compound & space group & case & method & result \\
\hline
RbCuMnTe$_2$ & I$\bar{4}$m2, no. 119 & - & MS-PBEl & max. atomic spin moment m$_s$ 4.299 Bohr magnetons \\
Na$_2$ThAs$_2$ & P$\bar{3}$m1, no. 164 & - & r2SCAN+SOC & ΔH$_f$ -1.1 eV atom⁻¹ \\
MgAl2Se2Te2 & C2 & - & PBEsol & average electron effective mass 0.29 m0 \\
Ag$_2$CaSiS$_4$ & Pmn2$_1$, no. 31 & (001) biaxial strain, ε = +3% & SevenNet-0 (machine-learned potential) & cell volume per atom 24 Å^3/atom \\